Simulation summary

According to r2SCAN meta-GGA, O at an interstitial site in amorphous In-Ga oxide (In:Ga = 1:5 at. ratio) (at a site where it rests at charge 0 as a peroxide ion, with O bonded to Ga at 1.97 Å, Ga at 2.01 Å, and O bonded to Ga at 1.92 Å, Ga at 2.02 Å) (remark: a learned potential made the glass; not checked against measurements, and a related check on crystals missed; a single hole may be bound too weakly; one site in one model) has a transition level below conduction band (0/-1) of 0.65 eV, a transition level below conduction band (-1/-2) of 1.49 eV, a transition level above valence band (0/-1) of 1.26 eV and a transition level above valence band (-1/-2) of 0.43 eV.
According to optB88-vdW//rev-vdW-DF2, the loss of one H atom from adsorbed CH3CNC to the Ru(10-15) surface, leaving CH2CNC* and H* (remark: the same calculation in rev-vdW-DF2 missed its lab check) has an activation barrier from the adsorbed reactant of 0.59 eV.
According to r2SCAN meta-GGA, the nitrogen-nickel pair (N(Si)–Ni(i)) in silicon (Si) (charge +1, Cs symmetry, local vibrational mode: the only one found about its light atoms) (remark: the structure may be metastable in r2SCAN; further local modes may be missing) has a harmonic wavenumber of 630 cm-1, a harmonic wavenumber (64-site cell, one k-point) of 632 cm-1 and a harmonic wavenumber (¹⁵N in place of ¹⁴N at the defect's N) of 613 cm-1.
According to r²SCAN with HSE06 band edges, a strontium substitutional on indium in rhombohedral indium gallium zinc oxide (ZnInGaO4) (R3m, No. 160) (with the pure elements as reservoirs) (remark: not checked against measurements) has a formation energy with Fermi level in mid gap of -0.44 eV and a most stable charge with Fermi level in mid gap of -1 e.
According to r²SCAN+rVV10, a free-standing (100) film of 6 cation layers cut from antipolar orthorhombic (Pbca) ZrO2 (indexed on a 10.1 × 5.3 × 5.1 Å cell, with 1 HCl taken up on each face per 27 Å² cell) (remark: not checked against measurements) has a mean bond length of OH bound to 2 cations (at the surface) of 2.13 Å and a mean Bader charge of OH bound to 2 cations (at the surface) of -0.68 e.
At the r²SCAN on r²SCAN+rVV10 geometries level, the reaction Si-N + HF → Si-F + H-N of one molecule with one Si-N bond in glassy Hf2Si2O5N2 (at one 1.7 Å bond picked as typical, with the attacked Si bonded to 2 O and 2 N, and the leaving N to 3 Si at angles of 122° and 123° to the bond) (remark: barely checked against measurements; a learned potential made the glass; other bonds change too; probably about 0.2 eV too low, to judge by coupled cluster on molecules; the search is unsure in glasses with a metal; includes the molecule's move from another atom, where it may react more easily; the attacked bond doesn't fully break; a higher saddle may lie on the way) shows an activation barrier (from the molecule's lowest state beside the bond) of 1.77 eV.
According to rev-vdW-DF2//r²SCAN+rVV10, the reaction HfH2* + F* + SiH4(g) → HfH3* + SiH3F(g) at a top Hf atom (originally bonded to 5 F and 1 O) on amorphous HfO2 with 6.7 F per nm² (1.19 nm² cell) (remark: not checked against measurements; one patch of a glass that a learned potential made; the surface is metastable, as it has a lower form) has a reaction energy of the ligand's uptake of 0.90 eV.
According to RPBE//r²SCAN+rVV10, the reaction H* + H* → H2(g) (recombinative desorption; both atoms leave one Ge atom) with both atoms from the first of two neighbouring top atoms that aren't dimerised (GeH-H and GeH-H) on H-covered Si(001)-2×1, with its top three layers of Ge (2.36 nm² cell) (remark: not checked against measurements; includes a rearrangement after desorption) has a desorption energy of the gaseous product of -0.50 eV.
According to PBEsol on rescaled r²SCAN geometries, the Zr_Cu-C_i pair in cubic copper (Cu) (Fm-3m, No. 225) (108-site supercell, 2.42 Å apart, sharing 3 host neighbours, C beside 6 Cu) (remark: not checked against measurements) has a binding energy (positive if they attract) of 0.444 eV.
According to ωB97M-V//ωB97X-D3(BJ), the gas-phase ion-pair formation e⁻ + SiH2(NHtBu)2 → SiH(NHtBu)2⁺ + H⁻ + e⁻ (remark: not checked against measurements) has a thermochemical threshold energy at 0 K of 8.36 eV.
According to rev-vdW-DF2//r²SCAN+rVV10, the reaction [C2H3O2]* + Hf(MeCp)2Me2 → Me* + [C2H3O2]Hf(MeCp)2Me (Hf(MeCp)2Me2 = dimethylbis(methylcyclopentadienyl)hafnium) at a full inhibitor layer of acetic acid (bound by AcOH + OH* → C2H3O2* + H2O; 3.4 per nm²) on amorphous SiO2 with 4.1 OH per nm² (1.45 nm² cell) (remark: not checked against measurements; one patch of a glass that a learned potential made; the separated products may be too high; the slab has a lower form) has a reaction energy (from the separated reactants to the separated products) of -0.44 eV.
At the HSE06 hybrid DFT level, amorphous Ga2O3 with one O atom replaced by N (at an O site originally bonded to Ga at 1.82 Å, Ga at 1.91 Å, Ga at 1.95 Å, Fermi level at the conduction band minimum, against ½N2 and ½O2) (remark: a learned potential made the glass; not checked against measurements, and a related check on crystals missed; one site in one model) shows a formation energy (charge +1) of 6.49 eV and a formation energy (charge -1) of 3.70 eV.
According to DFT (PBEsol), Ti substituting for Si at the (113) twin boundary in C54 TiSi2 (one antisite atom per 0.72 nm², with a the shortest axis and c the longest) (remark: not checked against measurements; the fracture surfaces are metastable) has a Rice-Wang change in the work of separation per antisite atom (negative if embrittling) (antisite atom left where the cleavage finds it) of 0.70 eV.
At the HSE06 on r²SCAN+rVV10 geometries level, polar o-Hf0.5Zr0.5O2 with 6.25% of the cations replaced by Y and 1.56% of the O sites left vacant as compensation ((111) film at -1% biaxial strain, one quasi-random Hf15Zr15Y2O63 cell, uniform polarization reversal through the tetragonal structure) (remark: not checked against measurements; probably an upper bound) shows a switching barrier of 46.5 meV per formula unit.
According to RPBE, hexagonal LuPdAl (P-62m, No. 189) (remark: not checked against measurements; the lattice has imaginary phonons at 295 K in one or more functionals) has a ballistic conductance per area (across the (0001) plane) of 0.724 ×10¹⁵ S/m², a ballistic conductance per area (across the (10-10) plane) of 0.409 ×10¹⁵ S/m², a ballistic conductance per area (across the (11-20) plane) of 0.414 ×10¹⁵ S/m², a ballistic conductance per area (across the (10-11) plane) of 0.708 ×10¹⁵ S/m² and a ballistic conductance per area (mean over all planes) of 0.576 ×10¹⁵ S/m².
At the optB88-vdW//r²SCAN+rVV10 level, MoO2Cl2 adsorbed on a full inhibitor layer of methanethiol (bound by MeSH + OH* → CH3S* + H2O; 4.5 per nm²) on a-Al2O3 (7.2 OH/nm²) (1.11 nm² cell) (remark: not checked against measurements; includes a rearrangement of the surface; one patch of a glass that a learned potential made; the slab has a lower form) shows a molecular adsorption energy (negative if bound) of -1.16 eV.
According to RPBE//rev-vdW-DF2, CoI_ad → Co_ad + I_ad on CoAl (110) (Al/Co termination) (remark: the program warned about an electronic state; no saddle, as the path falls straight to the products) has an energy of the proposed path's top above the adsorbed reactant of 0.03 eV.
According to HSE06-D3(BJ)//r²SCAN+rVV10, the etch reaction ZrF4(s) + 4 H2(g) → ZrH4(g) + 4 HF(g) of ZrF4 in its bulk form (C2/c) (remark: only r2SCAN+rVV10 has a lab check's verdict) has an overall reaction energy per atom removed of 11.23 eV.
At the r2SCAN meta-GGA level, InGaZnO4 (R3m) with Y on 25% of the Zn sites (3.1×10²¹ cm⁻³) (crystal with Ga and Zn in separate layers, periodic array of neutral dopants, at the undoped r2SCAN lattice, no spin-orbit coupling) (remark: not checked against measurements) shows a Fermi level above the conduction band edge (undoped host with as many electrons in rigid bands) of 1.979 eV and a density of states at the Fermi level (undoped host with as many electrons in rigid bands) of 3.4e+21 per eV per cm³.
According to harmonic transition-state theory on optB88-vdW//rev-vdW-DF2, surface dissociation AlH(N(CH3)3)* → AlH* + N(CH3)3* on IrAl(110) with Al/Ir termination (remark: the same calculation in rev-vdW-DF2 missed its lab check on barriers; a bond is so stretched that an adsorbate may be little more than its pieces; the saddle has no imaginary mode on a rigid slab) has a log10 of the forward rate constant in s⁻¹ (200 °C) of 5.0, a log10 of the forward rate constant in s⁻¹ (300 °C) of 6.3 and a log10 of the forward rate constant in s⁻¹ (400 °C) of 7.2.
According to HSE06 hybrid DFT, N on O's site in amorphous In2O3 (at an O site originally bonded to In at 2.12 Å, In at 2.13 Å, In at 2.26 Å, In at 2.36 Å) (remark: a learned potential made the glass; not checked against measurements, and a related check on crystals missed; the RPA puts such levels lower in energy; one site in one model) has a transition level below conduction band (+1/-1) of 0.48 eV.
At the r²SCAN+rVV10 level, an isolated slab with 8 metal-atom layers built from bulk ferroelectric Pca21 Hf0.5Zr0.5O2 in the (011) orientation (polar axis c, Hf and Zr in alternate planes, with 1 × (O replaced by N on the positive face and O replaced by F on the negative face) per 37 Å² cell) (remark: not checked against measurements) shows a mean cation Bader charge in cation layer 1 (counted from the polarization's positive face) of 2.53 e, a mean cation Bader charge in cation layer 2 (counted from the polarization's positive face) of 2.61 e, a mean cation Bader charge in cation layer 3 (counted from the polarization's positive face) of 2.65 e, a mean cation Bader charge in cation layer 4 (counted from the polarization's positive face) of 2.66 e, a mean cation Bader charge in cation layer 5 (counted from the polarization's positive face) of 2.67 e and a mean cation Bader charge in cation layer 6 (counted from the polarization's positive face) of 2.67 e.
According to r²SCAN-D4//ωB97X-D3(BJ), the gas-phase dissociative electron attachment e⁻ + WF6(NHMe2) → WF5(NHMe2) + F⁻ (remark: not checked against measurements) has a thermochemical threshold energy at 0 K of 1.06 eV.
According to r²SCAN + Boltzmann transport with a constant relaxation time, rutile platinum dioxide (P4_2/mnm, No. 136) (r2SCAN structure) (remark: this method missed its lab check on Hall coefficients for a constant mean free path; it has a gap, or nearly one, in some functional, so may be no metal; the lattice has imaginary phonons at 295 K in one or more functionals; a component's sign depends on the scattering that is assumed) has an ordinary weak-field Hall coefficient at 295 K (negative if electron-like) (field along a) of -19.6 ×10⁻¹⁰ m³/C, an ordinary weak-field Hall coefficient at 295 K (negative if electron-like) (field along c) of -9.64 ×10⁻¹⁰ m³/C and an ordinary weak-field Hall coefficient at 295 K (negative if electron-like) (averaged over directions) of -16.3 ×10⁻¹⁰ m³/C.